DFT results

Crystal	Symmetry	Case	Functional	Result	expt.
trigonal In6PAs4Sb	#156	-	PET-OMat-S (machine-learned potential)	volume per atom 30 Å^3/atom	-
hexagonal HfSiC2	#186	(0001) in-plane biaxial strain of +0.5%	PET-OMAD-S (machine-learned potential)	volume per atom 13 Å^3/atom	-
hcp iron	#194	(0001) in-plane biaxial strain of +1.5%	optB88-vdW	calculated electronic band gap 0.0 eV	unstrained Fe (phase not stated): band gap 0 eV (a metal, no gap)
orthorhombic Al2B2N3P	#25	-	DFT (LDA)	enthalpy of formation -0.8 eV/atom	-